Crystal & Symmetry & Theory & Average distance from Rb to its 20 nearest neighbors [Å] \\
\hline
As9CsMg12Rb2 & Cmmm & hybrid DFT (HSE06) & 4.167 \\